First-principles data

Ba2Hg (I4/mmm) by Eliashberg theory (on r2SCAN's linear response, with PBEsol's spin-orbit correction) => linear specific heat coefficient γel (r2SCAN, incl. any SOC correction) 8.85 mJ/(mol K²), anisotropic Eliashberg Tc (r2SCAN, with any spin-orbit correction) 0.0 K, r2SCAN e-ph coupling parameter λ (incl. SOC correction, if any) 0.36, r2SCAN superconducting transition temperature from isotropic Eliashberg theory including any spin-orbit correction 0.0 K, λep⟨(ħω)²⟩ 16.1 meV², α²F-weighted log-average phonon energy from r2SCAN, including any correction for SOC 5.8 meV
murdochite-type Ni6MnO8 (Fm-3m), start: r²SCAN by spin-polarised G₀W₀@r2SCAN (with PBEsol+U's spin-orbit coupling added) => fundamental gap from one-shot GW on top of r2SCAN with SOC included 2.83 eV, exchange splitting of the conduction band edge from G0W0 on top of r2SCAN including spin-orbit coupling 0.43 eV, position of the lowest empty d state relative to the CBM from r²SCAN-based G₀W₀ with spin-orbit coupling 0.00 eV
Sc3VO6 (R-3) by r2SCAN meta-GGA (remark: the magnetic order is undecided) => largest site-resolved magnetic moment 1.52 μ_B, magnetisation μ0M 0.20 T, min(E_non-FM) − EFM 1 meV per magnetic atom
tetragonal LaIn2Bi (P4/mmm) by r2SCAN+rVV10 => bulk modulus K 55 GPa
type-I clathrate Na4Si23 by r2SCAN meta-GGA => ρ_calc 2.31 g/cm3, energy relative to the most stable decomposition products 28 meV/atom, cohesive energy 4.13 eV/atom, DOS at EF 0.29 per eV per atom [observed: density = 2.316 g/cm³ (type I clathrate, powder, X-ray density from lattice constant, X-ray diffraction)]
Na3Mn2SbO6 (C2/m), start: HSE06 by G₀W₀@HSE06 => bandgap from single-shot GW on top of HSE06 4.22 eV, G0W0/HSE06 lowest spin-allowed direct bandgap 4.22 eV, energy separation between spin-up and spin-down conduction band minima from one-shot GW on HSE06 0.00 eV, energy separation between spin-up and spin-down valence band maxima from one-shot GW on HSE06 0.00 eV
SnGeTe2 (Pm) by r2SCAN+rVV10 => a-axis lattice thermal conductivity at room temperature (r2SCAN, phonon BTE) 2.19 W/(m K), κ_lat,b (300 K, BTE, r2SCAN) 2.93 W/(m K), c-axis lattice thermal conductivity at room temperature from the Boltzmann transport equation with r2SCAN 2.19 W/(m K), phonon mean free path at which the normalized cumulative κL reaches 0.5 (BTE with r2SCAN, T = 300 K) 8.8 nm, isotope-pure κph at room temperature, averaged over directions (BTE, r2SCAN) 2.47 W/(m K), relative weight of four-phonon processes in the scattering of heat-conducting phonons at room temperature (r2SCAN Boltzmann transport) 13.0 %
triclinic USe2Br2 (P-1) by r2SCAN+rVV10 => rigidity modulus 10 GPa, Young's modulus 25 GPa